## Co-Ag-Cu compound Co$_{2}$AgCu [P4mm]
PBEsol results
bulk modulus B$_{0}$: 169 GPa

## Hf2Zr2SSe7 [P3m1]
PET-OMat-S (machine-learned potential) results
remark: doubtful: it includes the strain energy of another functional's geometry
E$_{form}$: -1.37 eV per atom

## F$_{6}$Rb$_{3}$Sb [R3], +2% biaxial strain in the (0001) plane, other dimensions held
PBEsol+D3(BJ) results
calculated E$_{g}$: 4.46 eV

## Cs$_{2}$InBr$_{5}$ (cesium indium bromide) [P4/mmm]
PBEsol results
Voigt–Reuss–Hill shear modulus: 5.06 GPa
VRH-averaged elastic modulus E: 13.14 GPa
stiffness matrix element C11: 19.99 GPa
stiffness matrix element C12: 1.80 GPa
stiffness matrix element C13: 5.02 GPa